[GGA-PBEsol] low-cristobalite SiO2(101) (single-silanol coverage: 4.9 nm⁻²), band of the Si-O stretch of OH bonded to Si (mixed with the motion of the slab's own bonds; one mode per cell) at the reacting site before the step O-HfCl3* + H2Se → O-HfCl2(SeH)* + HCl (earlier: HfCl4 binds at O-H and loses Cl as HCl), 1.6 nm² cell (remark: not checked against measurements; rough, from few k-points): infrared band strength per cell, summed over the two in-plane axes = 37 km/mol
[r²SCAN+rVV10] aminated monoclinic HfO2(001) covered with bridging NH2 (3.8 per nm²) and bridging OH (3.8 per nm²), band of the O-H stretch of hydrogen-bonded OH bonded to two Hf (the higher in wavenumber of 2 such; one mode per cell) at the reacting site after the step N-H* + MoO2Cl2 → N-MoO2Cl* + HCl, 1.1 nm² cell (remark: not checked against measurements; the product may have lower forms): out-of-plane IR intensity per cell = 0.9 km/mol
[r²SCAN+rVV10] fully passivated Si(100)-2×1 with one NH2 on each dimer atom along one side of the row and one H on each along the other, band of the torsion of CH3 bonded to C (mixed with the motion of the slab's own bonds; one mode per cell) at the reacting site after the step N-H* + Hf(NEtMe)4 → N-Hf(NEtMe)3* + HNEtMe, 1.2 nm² cell (remark: not checked against measurements; the product may have lower forms; less sure, as it couples to atoms that were held): out-of-plane IR intensity per cell = 0.2 km/mol
[GGA-PBEsol] OH-terminated amorphous InGaZnO4 (6.9 OH nm⁻²), band of the O-H stretch of hydrogen-bonded OH bonded to Ga and In (one mode per cell) at the reacting site before the step O-H* + AlMe3 → O-AlMe2* + CH4, 1.2 nm² cell (remark: not checked against measurements; one small patch, and a learned potential made the glass; rough, from few k-points): infrared band strength per cell, summed over the two in-plane axes = 2200 km/mol
[GGA-PBEsol] clean Ru(0001), band of the C-H stretch of CH3 bonded to N (the 2nd highest in wavenumber of 7 such; 2 modes per cell) at the reacting site after the step Ta(NMe2)5 → Ta(NMe2)4* + NMe2*, 1.0 nm² cell (remark: not checked against measurements; another conformer than in r2SCAN+rVV10; the product may have lower forms): out-of-plane IR intensity per cell = 2.7 km/mol
[r²SCAN+rVV10] clean Mo(110), band of the in-plane vibration of H bonded to three Mo (mixed with the up-and-down vibration of H bonded to three Mo; the higher in wavenumber of 2 such; one mode per cell) at the reacting site after the step aniline → NHPh* + H* (aniline dissociates at a bond to H), 1.1 nm² cell (remark: not checked against measurements; the product may have lower forms): out-of-plane IR intensity per cell = 0.0 km/mol
[GGA-PBEsol] NH2/NH-terminated β-Si3N4(0001) (6.0 NH2 nm⁻², 6.0 NH nm⁻²), band of the symmetric Si-N stretch of N bonded to Hf and two Si (mixed with the Si-N stretch of NH bonded to Hf and Si; one mode per cell) at the reacting site after the step N-H* + N-Hf(NH2)3* → (N)2Hf(NH2)2* + NH3 (earlier: HfCl4 binds at N-H and loses Cl as HCl, then NH3 replaces the grafted group's Cl with NH2, releasing HCl (three times)), 1.5 nm² cell (remark: not checked against measurements; the product may have lower forms): out-of-plane IR intensity per cell = 3.4 km/mol